{"compound": "hexafluorobutadiene adsorbed on chlorinated rutile TiO2(110), with 2.6 terminal Cl and 2.6 bridging Cl per nm²", "system": "adsorbed without dissociation, 0.87/nm²", "method": "r2SCAN+rVV10", "remark": "not checked against measurements; depends on the slab's thickness", "adsorption energy (negative if bound) [eV]": -1.08}
{"compound": "gaseous CoCp(C2Me2)⁺", "system": "quartet, cation of: (2-butyne)(cyclopentadienyl)cobalt", "method": "ωB97M-V//ωB97X-D3(BJ)", "remark": "the doublet is spin-contaminated, so the true gap may differ much", "doublet-state electronic energy with respect to the quartet state [eV]": 0.43}
{"compound": "an O vacancy with added F near the interface of amorphous HfO2 on amorphous SiO2", "system": "1.5 Å into the amorphous SiO2 from interface 1", "method": "TASK", "remark": "one site in one model; a metastable level in HSE06; the same calculation in HSE06 missed its lab check", "(+1/0) charge transition level above the VBM of amorphous HfO2 [eV]": 4.50, "(0/-1) charge transition level above the VBM of amorphous HfO2 [eV]": 4.20}
{"compound": "AlHCl* → AlH* + Cl* on Al/Cu-terminated η2-CuAl(001) (axes b < c < a)", "method": "optB88-vdW//rev-vdW-DF2", "remark": "the same calculation in rev-vdW-DF2 missed its lab check; the saddle has no imaginary mode on a rigid slab", "transition-state energy relative to the adsorbed reactant [eV]": 0.29}
{"compound": "CH3O adsorbate on Mo(321) precovered with acetylacetonate (acac) at an areal density of 1.8 nm⁻²", "system": "1.67 nm² cell, acac: acetylacetonate", "method": "optB88-vdW//rev-vdW-DF2", "remark": "the same calculation in rev-vdW-DF2 missed its lab check on clean surfaces; the layer has a lower arrangement that the search missed", "formation energy relative to CH4(g), H2O(g) and H2(g) [eV]": -0.96}
{"compound": "outward diffusion of O at the Si-terminated Mo3Si(110) surface", "system": "the most weakly bound atom of an adsorbed layer of 10.3 O atoms/nm² (7 per cell), with the others left on the surface, from its most stable site up to 2.15 Å deep to that on the surface", "method": "r2SCAN+rVV10 on rescaled rev-vdW-DF2 geometries", "remark": "not checked against measurements; metastable, as a structure with another adatom moved lies over 1 eV lower; not the effective barrier, as the route passes a lower minimum that would trap the atom", "energy of the saddle point relative to the starting site, without zero-point energy [eV]": 0.02}
{"compound": "[Ce(C4H4O4)(H2O)8]⁺ cation in water", "system": "capped square antiprismatic, doublet, ligand bound by 1 carboxyl O; ligand, in any protonation state: succinate", "method": "ωB97M-V/SMD//B3LYP-D4 with 12 explicit outer waters", "total IAO charge of the explicit outer hydration shell [e]": 0.19}
{"compound": "one Pb atom on free-standing monolayer 1T-PtSe2 with one Pt vacancy", "system": "where it lands from below", "method": "r2SCAN+rVV10", "remark": "this method missed its lab check; the atom pulls one of the sheet's from its place", "atom height above the monolayer mid-plane [Å]": -1.94}
{"compound": "layered hexagonal (held flat) AlN with Li on 2.08% of the cation sites and Hf on 4.17% of the cation sites", "system": "stress-free, one quasi-random Al45Hf2LiN48 cell", "method": "PBEsol", "remark": "not checked against measurements", "a lattice parameter [Å]": 3.323, "c-axis lattice constant [Å]": 4.174}
{"compound": "bare MgO(100)", "system": "surface O atom (bonded to 5 Mg, and to Ga of the adsorbate; 0.2 Å above the adsorbate-free surface's top heavy atom) beside intact adsorbed GaEt3, coverage 0.71 per nm²", "method": "r2SCAN ΔSCF on r2SCAN+rVV10 geometries", "remark": "its lab check passed, but had no case like this", "binding energy Eb of the oxygen 1s level with respect to the vacuum level of the surface without adsorbates (calibrated to one measured line) [eV]": 534.35, "O 1s binding energy shift relative to the substrate peak [eV]": 0.48, "initial-state term of ΔEB(O 1s) relative to the substrate line [eV]": 0.91, "final-state (screening) contribution to the O 1s binding energy shift from the substrate line [eV]": -0.43}
{"compound": "ordered In0.25Al0.75P", "space_group": "P-43m, cubic", "system": "point defect H_P, ordered phase of the alloy, optimal growth conditions for incorporation, chemical potentials of -0.71 eV (H) and -0.76 eV (P) relative to their elemental references", "method": "r2SCAN with HSE06 band edges", "remark": "not checked against measurements", "energy of formation for net charge +2 with the electron chemical potential at the VBM [eV]": 1.37, "energy of formation for net charge +1 with the electron chemical potential at the VBM [eV]": 2.59, "energy of formation for net charge 0 with the electron chemical potential at the VBM [eV]": 3.32, "energy of formation for net charge -1 with the electron chemical potential at the VBM [eV]": 5.43, "energy of formation for net charge -2 with the electron chemical potential at the VBM [eV]": 7.79, "formation energy with the Fermi level at midgap [eV]": 3.32}
{"compound": "α-Al2O3", "system": "point defect Cr_Al, charge -2, spin 5/2, about C3 symmetry, nucleus: Al with 6 O at 1.83 to 1.99 Å, 3.24 Å from the atom with the most spin, mean of 3 alike", "method": "r2SCAN on HSE06 geometries", "remark": "the isotropic part lacks core polarization", "²⁷Al Fermi contact coupling A_iso [MHz]": 2.27, "²⁷Al anisotropic hyperfine constant b (A∥ = a + 2b) [MHz]": 0.58}